Computed values

zinc-blende InP [F-43m], Fe on In's site, charge -1, spin 2, about D2d symmetry, nucleus: In with 4 P at 2.56 Å, 8.34 Å from the atom with the most spin, mean of 4 alike
functional: PBEsol on HSE06 geometries
remark: a mean over unlike nuclei or directions; another electronic state than HSE06's; the isotropic part lacks core polarization
isotropic ¹¹⁵In hyperfine coupling a: 3.23 MHz
axial ¹¹⁵In hyperfine coupling b (A∥ = a + 2b): 0.18 MHz

bixbyite In2O3 [Ia-3], Mg on In's site next to Si on In's site, charge +1, spin 1/2, on the In site with 6 O at a mean 2.18 Å and the In site with 6 O at a mean 2.19 Å, about C1 symmetry, nucleus: In with 6 O at 2.13 to 2.34 Å, 2.13 Å from the atom with the most spin
functional: PBEsol on HSE06 geometries
remark: a lower, rearranged state exists; the isotropic part lacks core polarization
isotropic ¹¹⁵In hyperfine coupling a: -134 MHz
axial ¹¹⁵In hyperfine coupling b (A∥ = a + 2b): -2.43 MHz